First-principles data

P at an W site in a-W2C, mean over sites by DFT (r2SCAN) (remark: not checked against measurements; a learned potential made the glass; some hops end in hardly any well; only 2 sites gave a value; sites were chosen for an easy hop of the host's atom) -> vacancy-mediated migration barrier into an adjacent W vacancy 0.78 eV, difference in vacancy-mediated diffusion activation energy from W self-diffusion, taken as barrier difference less vacancy binding energy 0.84 eV